First-principles data

rVV10 run on HfTaS2Se2 [P3m1], tellurium-for-sulfur substitution (TeS) (next to 3 Hf), 1 of 8 replaced finished: DOS within ~0.4 eV of E_F = 0.382 states/eV per atom
DFT (r2SCAN) run on Hf3N [P6_322], (11-20) face, 13.8 Å thick finished: DOS within ~0.2 eV of E_F = 0.770 states/eV per atom
r2SCAN+SOC run on La3SnO2 [I4/mmm], neutral La vacancy (4-fold site), 30-atom cell, from the pure elements (remark: doubtful: it includes the strain energy of another functional's geometry) finished: E_form = 0.1 eV
DFT (r2SCAN) run on La2Au3GaAl4 [P-4m2] finished: DOS within ~0.4 eV of E_F = 0.419 states/eV per atom